Calculated properties

ωB97M-V//r²SCAN+rVV10 gives tricarbonyl(trimethylenemethane)ruthenium adsorbed on a full inhibitor layer of butyltrihydroxysilane (bound by Si(nBu)(OH)3 → SiC4H11O3* + H*; 2.8 per nm²) on methylated amorphous SiO2 (a model of SiOCH), with 2.8 Si-CH3 and 1.4 OH per nm² (1.45 nm² cell) (remark: not checked against measurements; one patch of a glass that a learned potential made; the slab may have a lower form) a molecular adsorption energy (negative if bound) of -0.68 eV.

HSE06 gives an O vacancy near the interface of HfO2 on Si(001) (5.3 Å into the amorphous HfO2 from interface 1, the upper (001) face of Si against HfO2, at a site bonded to 3 Hf) (remark: one site in one model; one charge is only metastable; the glass itself may hold the carrier; the defect moves or rebonds away from this site; not converged with the cell's size; a lower structure may be missing; this method missed its lab check) a transition level above valence band of Si (+2/0) of 2.06 eV, a transition level below conduction band of Si (+2/0) of -0.93 eV, a transition level above valence band of amorphous HfO2 (+2/0) of 4.41 eV and a transition level below conduction band of amorphous HfO2 (+2/0) of 1.15 eV.

r²SCAN on HSE06 geometries predicts that the cadmium interstitial (Cd_{i}) in Si (charge +1, spin 1/2, about Td symmetry, nucleus: Si with 4 Si at 2.34 to 2.35 Å, 4.88 Å from the atom with the most spin, mean of 4 alike) (remark: this charge is never the stable one; probably depends on the cell's size) has a net spin on the atom (in its Voronoi cell) of 0.042 electrons.

r2SCAN gives beryllium on a lattice site (Be_{Ge}) in Ge (at the measured lattice, charge -2, atom: Ge with 1 Be at 2.24 Å and 3 Ge at 2.46 Å, 2.2 Å from the defect) a Bader charge of Ge (ground state) of -0.34 e and a change in the Bader charge of Ge (from the perfect crystal) of -0.34 e.

optB88-vdW//rev-vdW-DF2 gives IrF6 adsorbed on CH3-precovered Ir(111) with 5.8 CH3 per nm² (1.03 nm² cell) (remark: the same calculation in rev-vdW-DF2 missed its lab check on clean surfaces) an adsorption energy (negative if bound) of -2.83 eV and a change in adsorption energy from the clean surface (positive if weaker) of -0.30 eV.

HSE06 gives an iron-on-silicon substitution (Fe_{Si}) in GeSi3 [P-4m2] (an ordered alloy, on the 2g site with 2 Si + 2 Ge neighbours at a mean 2.38 Å) a distance from the Fe atom to its nearest neighbour, Si (charge 0) of 2.38 Å, a displacement of the Fe atom from the lattice site (charge 0) of 0.04 Å, a distance from the Fe atom to its nearest neighbour, Si (charge -1) of 2.39 Å and a displacement of the Fe atom from the lattice site (charge -1) of 0.02 Å.

HSE06 ΔSCF on r²SCAN+rVV10 geometries predicts that a surface Al atom (bonded to H and 3 N; 0.1 Å above the adsorbate-free surface's top heavy atom) beside reacted H2 (split into H (on N) and H (on Al)) on clean AlN(10-10) (coverage 1.08 per nm²) (remark: its lab check passed, but had no case like this; other products may be lower) has a core-level Al 2p3/2 binding-energy shift (relative to the substrate's own line) of -0.28 eV.

r²SCAN on r²SCAN+rVV10 geometries gives the reaction Si-F + H2 → Si-H + HF of one molecule with one Si-F bond in fluorosilicate glass (SiOF) with 7% F (modelled as Si36F8O68) (at one 1.59 Å bond picked as typical, with the attacked Si bonded to 1 F and 3 O, and the leaving F to 1 Si) (remark: not checked against measurements; the glass is a bond-switching model) an energy of the molecule beside the bond before it reacts (relative to the free gas and the empty glass) of -0.01 eV.

r2SCAN predicts that Y on Si's site in α-Si3N4 [P31c] (on the 6c site with 4 N neighbours at a mean 1.74 Å) (remark: this charge state isn't settled) has a Bader charge of the Y atom (defect charge +3) of 2.14 e.

DD-RSH-CAM predicts that a copper-on-tungsten substitution (Cu_{W}) in 2H-WS2 (remark: less sure for a partly filled d or f shell; a lower state may be missing; this method missed its lab check) has a transition level above valence band (-1/-2) of 1.10 eV and a transition level below conduction band (-1/-2) of 0.52 eV.

HSE06 gives substitutional tin (Sn_Ga) with additional hydrogen near the a-HfO2/a-InGa3Zn2O8 heterointerface (6.3 Å into the amorphous InGa3Zn2O8 from interface 1) (remark: one site in one model; shallow levels aren't counted) a stable charge across the gap of amorphous InGa3Zn2O8 of 2 e.

r²SCAN ΔSCF predicts that a vacancy of O next to interstitial H in anatase TiO2 [I41/amd] (charge +1, atom: O with 3 Ti at 1.85 to 2.01 Å, 3.8 Å from the defect) (remark: such values missed their lab check; the H fills the vacancy) has a core-level O 1s binding-energy shift (relative to the perfect crystal) of 0.31 eV, an initial-state part of the O 1s shift (relative to the perfect crystal) of 0.31 eV and a final-state (screening) part of the O 1s shift (relative to the perfect crystal) of 0.00 eV.

r²SCAN-D4//ωB97X-D3(BJ) predicts that gaseous HfCpCl⁻ (doublet, anion of: chloro(cyclopentadienyl)hafnium) has an electronic energy of the quartet relative to the doublet of 0.10 eV.

LDA predicts that the P21/c monoclinic phase of HfO2 with Y dopants on 6.25% of cation sites and Nb co-dopants on 6.25% (clamped to the polar phase's (001) plane at -2% biaxial strain, in its own lowest orientation, one quasi-random Hf28Y2Nb2O64 cell) (remark: not checked against measurements) has a shortest edge of the pseudocubic cell of 4.889 Å, a middle edge of the pseudocubic cell of 5.085 Å and a longest edge of the pseudocubic cell of 5.301 Å.

optB88-vdW//rev-vdW-DF2 gives AlClF2* ⟶ AlClF* + F* at the Al-terminated (110) facet of γ-phase TiAl (remark: the same calculation in rev-vdW-DF2 missed its lab check) an activation barrier from the adsorbed reactant of 0.70 eV and an energy of the transition state relative to the gas-phase reactant of -1.53 eV.

optB88-vdW//r²SCAN+rVV10 predicts that MoO2Cl2 adsorbed on a full inhibitor layer of butylphosphonic acid (bound by BuPO3H2 + OH* → PC4H10O3* + H2O; 3.3 per nm²), less one molecule per cell, on amorphous HfO2 surface with an OH density of 6.7 nm⁻² (1.19 nm² cell) (remark: not checked against measurements; one patch of a glass that a learned potential made) has a molecular adsorption energy (negative if bound) of -1.07 eV.

r2SCAN gives an O atom (bonded to 3 Ga at 1.83 to 1.89 Å) in amorphous form of Ga2O3 (defect-free, quenched sample 2) (remark: such values missed their lab check; a learned potential made the glass) a quadrupole coupling C_Q of ¹⁷O of 5.90 MHz and a field-gradient asymmetry η of 0.10.

HSE06 predicts that the vacancy-nitrogen pair (Vac_{O}–N_{O}) in alpha-Al2O3 [R-3c] (charge 0, spin 1/2, about C1 symmetry, nucleus: Al with 5 O at 1.87 to 2.04 Å and 1 N at 1.88 Å, 5.76 Å from the atom with the most spin) (remark: the isotropic part lacks core polarization) has an isotropic ²⁷Al hyperfine coupling a of 26.4 MHz and an axial ²⁷Al hyperfine coupling b (A∥ = a + 2b) of 1.61 MHz.

scalar-relativistic Hartree-Fock predicts that an isolated Mn⁰–Sr⁰ atom pair (lowest electronic state found, relative to the separate atoms) (remark: not checked against measurements) has an interaction energy (1.2 Å apart) of 54.89 eV, an interaction energy (1.3 Å apart) of 38.28 eV, an interaction energy (1.4 Å apart) of 27.44 eV, an interaction energy (1.5 Å apart) of 20.29 eV, an interaction energy (1.6 Å apart) of 15.53 eV and an interaction energy (1.8 Å apart) of 9.663 eV.

rev-vdW-DF2 predicts that an adlayer of dmap on Cu(111) (1.41 nm² cell, dmap: 1-dimethylamino-2-propoxide) has a work function (2.8 per nm²) of 3.26 eV, a mean Bader charge per adsorbate (2.8 per nm²) of -0.58 e, a work function (4.3 per nm²) of 3.48 eV, a mean Bader charge per adsorbate (4.3 per nm²) of -0.58 e, a work function (5.0 per nm²) of 3.56 eV and a mean Bader charge per adsorbate (5.0 per nm²) of -0.58 e.

RPBE on rescaled rev-vdW-DF2 geometries predicts that one rhodium atom incorporated on the titanium sublattice of C54-type TiSi2 at 4.7 Å below the silicon-terminated (111) face (axes a < b < c) (remark: the same calculation in rev-vdW-DF2 missed its lab check on pure metals; the clean surface is partly reconstructed) has a substitution energy (Rh taken from solid Rh, Ti returned to solid Ti) of 0.70 eV.

HSE06 on r²SCAN geometries gives an In atom (bonded to 5 O; 2.74 Å from the defect) at interstitial H (charge -1; as H on metal; nearest metals Ga at 1.6 Å, In at 2.7 Å, Zn at 2.8 Å, In at 3.1 Å and Ga at 3.5 Å) in amorphous InGaZnO_x (In/Ga/Zn molar ratio 2/2/1) (remark: such values missed their lab check, which had only other elements; a learned potential made the glass; usually not the lowest form at this charge; includes a lasting rearrangement of the glass) a quadrupole coupling C_Q of ¹¹⁵In of 225 MHz.

r²SCAN+rVV10//rev-vdW-DF2 gives the dissociation step CO(a) → C(a) + O(a) on Mo(110) with a pre-existing adlayer of 8.9 C atoms per nm² (1.12 nm² cell) (remark: the same calculation in rev-vdW-DF2 missed its lab check on clean surfaces' barriers; the layer has a lower arrangement that the search missed; the surface itself rearranges; the layer rearranges into a higher form than its reference, and a lower one may exist; may include a further rebuilding of the surface; any barrier to entering the layer is left out) an energy of the transition state relative to the gas-phase reactant of -1.65 eV.

optB88-vdW//rev-vdW-DF2 predicts that the (011) surface of PtSi [Pnma] (outer planes as cut: Pt2/Si2/Si2/Pt2 at depths of 0.0/0.9/1.9/2.7 Å, axes: 5.7 × 3.6 × 6.0 Å) (remark: not checked against measurements) has a surface energy of 1.8 J/m².